According to r²SCAN, wurtzite ZnS doped with 8.33% Cd on the cation sites (stress-free, one quasi-random Zn44Cd4S48 cell, single domain) (remark: not checked against measurements) has a stiffness coefficient C11 of 122 GPa, a stiffness coefficient C12 of 58 GPa, a stiffness coefficient C13 of 45 GPa, a stiffness coefficient C33 of 144 GPa and a stiffness coefficient C44 of 28 GPa.

At the HSE06-D3(BJ) on r²SCAN+rVV10 geometries level, a bilayer of WSiGeN4 (N-Ge-N-W-N-Si-N from the bottom) on MoSi2N4 in AbBcBbA AcCbCcA stacking (sites lettered from the bottom, anions in capitals, strained to a common lattice) (remark: not checked against measurements; sensitive to the layer spacing, which this method didn't relax) shows an E_rel (reference: AbBcBbA BaAcAaB stacking) of 114.88 meV per unit cell.